Calculated properties

We ran PBEsol ΔSCF on r2SCAN+rVV10 geometries on a Si atom (in Cl2Si; bonded to 2 Cl, and to 3 O of the surface) of the adsorbed product of the step O-H* + O-SiCl3* → (O)2SiCl2* + HCl (earlier: SiCl4 binds at O-H and loses Cl as HCl) on hydroxylated α-Al2O3(0001) (15.3 bridging OH/nm²) (adsorbate coverage of 0.73 per nm²) (remark: its lab check passed, but had no case like this; the product may have lower forms) and found that its Si 2p3/2 core ionization energy (relative to the vacuum level of the surface with no adsorbate, calibrated using one experimental peak) is 106.73 eV.

When antisite disorder in Al3Ti [I4/mmm] (D022 structure, long-range order parameter 0.00, where 1 is ordered and 0 random, begun with parallel moments) is calculated with DFT-PBEsol (remark: a cell changed shape, which a film might not allow; relaxed without spin), the minimum interatomic distance r_min for Ti-Ti pairs is 2.72 Å, the closest Ti···Al contact is 2.69 Å and the minimum interatomic distance r_min for Al-Al pairs is 2.69 Å.

We ran binary-encounter-Bethe (BEB) theory on G0W0 levels//ωB97X-D3(BJ) on gaseous SiMe2Cl (name: chlorodimethylsilicon) (remark: not checked against measurements) and found that its total electron-impact ionization cross section Q_ion(70 eV) is 13.4 Å², its total electron-impact ionization cross section Q_ion(100 eV) is 12.7 Å², its total electron-impact ionization cross section Q_ion(200 eV) is 9.69 Å², its total electron-impact ionization cross section Q_ion(500 eV) is 5.50 Å² and its total electron-impact ionization cross section Q_ion(1000 eV) is 3.29 Å².

When the reaction MoCl4(g) + 4 SiH2I2(g) → MoSi2(s) + 2 SiCl2(g) + 8 HI(g) is calculated with RPBE//rev-vdW-DF2 (remark: this method missed its lab check, putting depositions too far uphill), the electronic contribution to the reaction energy is 4.03 eV, the ΔG_rxn (200 °C, each gas at 1 bar) is 0.72 eV, the ΔG_rxn (300 °C, each gas at 1 bar) is 0.12 eV and the ΔG_rxn (400 °C, each gas at 1 bar) is -0.48 eV.

We ran r2SCAN ΔSCF on r2SCAN+rVV10 geometries on a Cl atom (bonded to Mo) of intact adsorbed MoOCl4 on bare C54-TiSi2(001) (coverage 0.64 per nm²) (remark: its lab check passed, but had no case like this; the thin slab distorts; the surface is metastable, as it has a lower form; partly dissociated, with a bond stretched by over 18%; at best metastable, as a reacted form is lower; a charge-transfer final state, so the main line may lie higher) and found that its Cl 2p3/2 BE (vs. EF, one-point calibration to experiment) is 196.97 eV.

We ran rev-vdW-DF2 on cyclo[C(CH2CH3)(O)CHCHCHCH]_ads → cyclo[C(CH2CH3)(O)CHCCHCH]_ads + H_ads at the iridium (100) surface (remark: not checked against measurements) and found that its ΔE_rxn (species adsorbed separately) is 0.31 eV.

When a hydrogen–chlorine defect pair (H(i)–Cl(O)) in monoclinic ZrO2 (charge +1, spin 1/2, on the O site with 3 Zr at a mean 2.09 Å, about C1 symmetry, nucleus: Zr with 7 O at 2.05 to 2.29 Å, 3.17 Å from the atom with the most spin) is calculated with DFT-HSE06 (remark: hardly checked against measurements for such a metal; this charge is never the stable one; the orbital term is left out, and may be large; the isotropic part lacks core polarization), the axial hyperfine parameter b of ⁹¹Zr (defined by A∥ = a + 2b) is -4.86 MHz.

When a free-standing (001) nanofilm (thickness 0.59 nm) of TaAs [I4_1md] (4 atomic layers thick, inequivalent surfaces, Ta-terminated top covered by an ordered oxygen overlayer at 8.4 atoms nm⁻², T = 300 K, current ∥ the more conductive in-plane ⟨100⟩ axis) is calculated with DFT-r2SCAN (remark: not checked against measurements; for the clean film: magnetic here, unlike the bulk, perhaps spuriously), the ballistic conductance relative to the clean film along the same crystal direction is 1.23.